Compound; Symmetry; System; Theory; Ionization energy [eV]
silver thallium chromium chloride AgTl2CrCl6; C2/m; (0 1 0)-oriented surface, 13.8 Å thick film; mBEEF; 7.19